Computed values

With ωB97M(2)//PBE0-D3(BJ), we obtain for the gas-phase reaction CoI(CO)4 → CoI(CO)3 + CO (remark: this method missed its lab check; far from the other functionals; a ground state's spin is unsure) a BDE_298 of 207.4 kJ mol⁻¹.
Calculations on the gas-phase reaction Y(mmp)3 → Y(mmp)2 + mmp (mmp: 1-methoxy-2-methyl-2-propoxo) with r2SCAN-D4//PBE0-D3(BJ) (remark: not checked against measurements; the functionals disagree widely) yield a BDE_298 of 510.4 kJ mol⁻¹.
With CCSD(T)//PBE0-D3(BJ), we obtain for the gas-phase reaction ZnCl2(py) → ZnCl2 + pyridine (py: pyridine) (remark: not checked against measurements) a BDE_298 of 113.5 kJ mol⁻¹.
Calculations on the gas-phase reaction Si(tBu)(OMe)3 → Si(OMe)3 + tBu with PBE0-D3(BJ) yield a BDE_298 of 339.7 kJ mol⁻¹ and a molar reaction entropy Δ_rS_m at 298 K and 1 bar of 205 J/(mol K).
Calculations on the gas-phase reaction WOCl4(NH3) → WOCl4 + NH3 with CCSD(T)//PBE0-D3(BJ) yield a BDE_298 of 95.6 kJ mol⁻¹.
Calculations on the gas-phase reaction Ni(CO)3(NCMe) → Ni(CO)3 + MeCN (NCMe: acetonitrile) with ωB97M(2)//PBE0-D3(BJ) (remark: this method missed its lab check) yield a BDE_298 of 107.9 kJ mol⁻¹.
Calculations on the gas-phase reaction Ge(iPr)Cl3 → GeCl3 + iPr with r2SCAN-D4//PBE0-D3(BJ) yield a BDE_298 of 276.3 kJ mol⁻¹.
With PBE0-D3(BJ), we obtain for the gas-phase reaction Si(OMe)4 → Si(OMe)3 + OMe (remark: not checked against measurements) a BDE_298 of 486.7 kJ mol⁻¹ and a molar reaction entropy Δ_rS_m at 298 K and 1 bar of 185 J/(mol K).
Calculations on the gas-phase reaction Sb(NiPr2)3 → Sb(NiPr2)2 + NiPr2 with ωB97M-V//PBE0-D3(BJ) (remark: not checked against measurements) yield a BDE_298 of 203.0 kJ mol⁻¹, a Gibbs free energy of reaction at 298 K and 1 bar of 134 kJ mol⁻¹, a Gibbs free energy of reaction at 500 K and 1 bar of 86 kJ mol⁻¹ and a Gibbs free energy of reaction at 700 K and 1 bar of 41 kJ mol⁻¹.
With ωB97M-V//PBE0-D3(BJ), we obtain for the gas-phase reaction SeMe(tBu) → SeMe + tBu a BDE_298 of 239.4 kJ mol⁻¹, a Gibbs free energy of reaction at 298 K and 1 bar of 184 kJ mol⁻¹, a Gibbs free energy of reaction at 500 K and 1 bar of 147 kJ mol⁻¹ and a Gibbs free energy of reaction at 700 K and 1 bar of 109 kJ mol⁻¹.
Calculations on the gas-phase reaction SnMe3(SMe) → SnMe3 + SMe with r2SCAN-D4//PBE0-D3(BJ) (remark: not checked against measurements) yield a BDE_298 of 284.5 kJ mol⁻¹.
With ωB97M-V//PBE0-D3(BJ), we obtain for the gas-phase reaction Al(CF3)Cl2 → AlCl2 + CF3 (remark: not checked against measurements) a BDE_298 of 327.9 kJ mol⁻¹, a Gibbs free energy of reaction at 298 K and 1 bar of 280 kJ mol⁻¹, a Gibbs free energy of reaction at 500 K and 1 bar of 246 kJ mol⁻¹ and a Gibbs free energy of reaction at 700 K and 1 bar of 213 kJ mol⁻¹.
Calculations on the gas-phase reaction SnCl3(hmds) → SnCl3 + hmds (hmds: bis(trimethylsilyl)amido) with ωB97M(2)//PBE0-D3(BJ) (remark: not checked against measurements) yield a BDE_298 of 342.3 kJ mol⁻¹.
Calculations on the gas-phase reaction Mg(vinyl)2 → Mg(vinyl) + vinyl with ωB97M-V//PBE0-D3(BJ) (remark: not checked against measurements) yield a BDE_298 of 306.3 kJ mol⁻¹, a Gibbs free energy of reaction at 298 K and 1 bar of 261 kJ mol⁻¹, a Gibbs free energy of reaction at 500 K and 1 bar of 228 kJ mol⁻¹ and a Gibbs free energy of reaction at 700 K and 1 bar of 195 kJ mol⁻¹.
Calculations on the gas-phase reaction NiCl2(thf) → NiCl2 + THF (thf: tetrahydrofuran) with PBE0-D3(BJ) (remark: this method missed its lab check) yield a BDE_298 of 94.5 kJ mol⁻¹ and a molar reaction entropy Δ_rS_m at 298 K and 1 bar of 137 J/(mol K).
Calculations on the gas-phase reaction Rh(MeCp)(chd) → Rh(MeCp) + chd (chd: 1,3-cyclohexadiene) with ωB97M(2)//PBE0-D3(BJ) (remark: not checked against measurements) yield a BDE_298 of 377.6 kJ mol⁻¹.
With r2SCAN-D4//PBE0-D3(BJ), we obtain for the gas-phase reaction GaMe2(NH2) → GaMe(NH2) + Me (remark: not checked against measurements) a BDE_298 of 297.0 kJ mol⁻¹.
Calculations on the gas-phase reaction Sc(OAc)3 → Sc(OAc)2 + OAc with r2SCAN-D4//PBE0-D3(BJ) (remark: not checked against measurements) yield a BDE_298 of 528.2 kJ mol⁻¹.
Calculations on the gas-phase reaction NbOF3 → NbOF2 + F with ωB97M-V//PBE0-D3(BJ) (remark: not checked against measurements) yield a BDE_298 of 600.9 kJ mol⁻¹, a Gibbs free energy of reaction at 298 K and 1 bar of 555 kJ mol⁻¹, a Gibbs free energy of reaction at 500 K and 1 bar of 524 kJ mol⁻¹ and a Gibbs free energy of reaction at 700 K and 1 bar of 493 kJ mol⁻¹.
With ωB97M(2)//PBE0-D3(BJ), we obtain for the gas-phase reaction TiCp(NMe2)3 → TiCp(NMe2)2 + NMe2 (remark: not checked against measurements) a BDE_298 of 290.6 kJ mol⁻¹.
Calculations on the gas-phase reaction Si(OMe)3(hfac) → Si(OMe)3 + hfac (hfac: hexafluoroacetylacetonato) with r2SCAN-D4//PBE0-D3(BJ) (remark: not checked against measurements) yield a BDE_298 of 435.1 kJ mol⁻¹.
Calculations on the gas-phase reaction MoCl4 → MoCl3 + Cl with CCSD(T)//PBE0-D3(BJ) yield a BDE_298 of 319.0 kJ mol⁻¹.
Calculations on the gas-phase reaction BCl2(O2CH) → BCl2 + O2CH with ωB97M-V//PBE0-D3(BJ) (remark: not checked against measurements) yield a BDE_298 of 552.7 kJ mol⁻¹, a Gibbs free energy of reaction at 298 K and 1 bar of 503 kJ mol⁻¹, a Gibbs free energy of reaction at 500 K and 1 bar of 468 kJ mol⁻¹ and a Gibbs free energy of reaction at 700 K and 1 bar of 433 kJ mol⁻¹.
With ωB97M(2)//PBE0-D3(BJ), we obtain for the gas-phase reaction SbCl2Br → SbCl2 + Br a BDE_298 of 273.6 kJ mol⁻¹.